{"formula": "Sr₂ZnO₃", "sg": "C2/c, #15", "case": "gallium at the zinc position, site fraction 1/4", "xc": "PBEsol", "energy of substitution [eV]": 0.6}
{"formula": "Pd₇InSb₂As₂", "sg": "C2/m, #12", "case": "phosphorus at the arsenic position, site fraction 1/8", "xc": "PBEsol", "energy of substitution [eV]": -0.3}
{"formula": "In₂SeS", "sg": "P3m1, #156", "case": "tellurium at the selenium position (site 2 of 3), site fraction 1/9", "xc": "HSE06+D3(BJ)", "energy of substitution [eV]": 0.6}
{"formula": "CuZn₂GaTe₄", "sg": "I4̄2m, #121", "case": "selenium at the tellurium position, site fraction 1/20", "xc": "PBEsol+D3(BJ)", "remark": "doubtful: it includes the strain energy of another functional's geometry", "energy of substitution [eV]": -0.4}
{"formula": "RbKSr₂I₆", "sg": "R3, #146", "case": "selenium at the iodine position (site 1 of 2), site fraction 1/18", "xc": "HSE06", "energy of substitution [eV]": 2.1}
{"formula": "N-phase NaNbO₃", "case": "cadmium at the sodium position, site fraction 1/8", "xc": "LDA", "remark": "doubtful: it includes the strain energy of another functional's geometry", "energy of substitution [eV]": 2.4}
{"formula": "Mg2InSbN4", "sg": "Pmn21", "case": "As substituting for Sb, 1 in 4", "xc": "PET-OMat-S (machine-learned potential)", "energy of substitution [eV]": -0.4}
{"formula": "Cu3SbSe4", "sg": "I-42m", "case": "Rh substituting for Sb, 1 in 4", "xc": "HSE06", "energy of substitution [eV]": 0.7}